Computed values

Q: What does r²SCAN+rVV10 give for C30H28N2O14Zn3 in P-1?
A: The elastic constant C45 is -8.8 GPa, the elastic constant C46 is -0.6 GPa and the elastic constant C56 is -0.1 GPa.

Q: What does r2SCAN give for Cr2V3B6 in Cmmm?
A: The electric field gradient Vzz at Cr is -2.01 ×10²¹ V/m², the EFG asymmetry parameter η at the Cr site is 0.73, the absolute value of the nuclear quadrupole coupling constant of chromium is 7.31 MHz and the position of the highest-frequency peak in the chromium NQR spectrum is 3.96 MHz.

Q: What does r2SCAN give for WV4Hf in F-43m?
A: The ε″ (interband, 0.5 eV) is 53, the ε″ (interband, 0.75 eV) is 49, the ε″ (interband, 1 eV) is 40, the ε″ (interband, 1.25 eV) is 34, the ε″ (interband, 1.5 eV) is 37 and the ε″ (interband, 2 eV) is 41.

Task: estimate the r2SCAN result for PuYCaO6 in P-31c.
Answer: net spin moment 0.11 Bohr magnetons per atom

Task: estimate the r2SCAN result for RhTi4C2S in P-6m2.
Answer: N(EF) 0.27 per eV per atom

Q: What does r²SCAN+rVV10 give for C14H28N4O18S2V2 in P-1?
A: The average Bader volume of N is 10.7 Å3, the average Bader volume of H is 4.7 Å3, the average Bader volume of V is 7.6 Å3, the average Bader volume of C is 6.9 Å3, the average Bader volume of O is 16.1 Å3 and the average Bader volume of S is 3.6 Å3.

Q: What does r2SCAN give for Pr3NS3 in Pnma (remark: 4f levels left out)?
A: The bandgap pressure coefficient αP is -93.0 meV/GPa, the theoretical volume deformation potential of the band gap aV is 4.90 eV, the theoretical volume deformation potential of the minimum direct band gap is 4.90 eV and the bulk modulus −V(∂P/∂V) is 52.7 GPa.

Q: What does r²SCAN+rVV10 give for C7H11N3O3 in P-1?
A: The ΔEf is -0.21 eV/atom.

Q: What does r2SCAN give for Ta3Ru3Pt2 in Pmmm?
A: The DOS at EF with SOC is 0.66 per eV per atom and the E_coh (SOC) is 6.93 eV/atom.

Q: What does r²SCAN+rVV10 give for C8H18Cd2Cl4N2O6 in P2_1/c?
A: The electric field gradient Vzz at N is -2.56 ×10²¹ V/m², the EFG asymmetry parameter η at the N site is 0.13, the absolute value of the nuclear quadrupole coupling constant of nitrogen is 1.27 MHz, the position of the highest-frequency peak in the nitrogen NQR spectrum is 0.989 MHz, the electric field gradient Vzz at Cd is 2.23 ×10²¹ V/m² and the EFG asymmetry parameter η at the Cd site is 0.62.

Q: What does r²SCAN+U give for Pa4NiO10 in P-1?
A: The spin polarization at EF is -98 %.

Task: estimate the r2SCAN result for TaCaSbO6 in P-31c.
Answer: tantalum 5d occupation number per atom 2.3, Ta 5d-band center vs. VBM (occupied states) -3.20 eV, antimony 5s occupation number per atom 0.7, Sb 5s-band center vs. VBM (occupied states) -7.20 eV, antimony 5p occupation number per atom 1.0 and Sb 5p-band center vs. VBM (occupied states) -4.15 eV

Q: What does HSE06 give for PaO2F in P3m1?
A: The theoretical energy band gap is 4.75 eV.

Task: estimate the r²SCAN+rVV10 result for NbTl3Se4 in I-43m.
Answer: bulk modulus B 26 GPa

Task: estimate the r²SCAN+rVV10 result for VCoTe4 in P2/m.
Answer: average volume per atom 24.4 Å^3/atom

Task: estimate the r2SCAN result for ordered Ba0.5Ca1.5Si5O3N6 in P1.
Answer: elastic constant C44 30.2 GPa, elastic constant C55 57.8 GPa, elastic constant C66 127 GPa, elastic constant C14 -12.7 GPa, elastic constant C15 -14.8 GPa and elastic constant C16 9.7 GPa